Simulation summary

Calculations on triclinic Os2W3MoTe8 [P1] with r²SCAN+rVV10 (remark: doubtful: it includes the strain energy of another functional's geometry) yield a mixing energy relative to Mo2OsTe4 and W2OsTe4 in the P-1 structure of -1.401 meV per atom.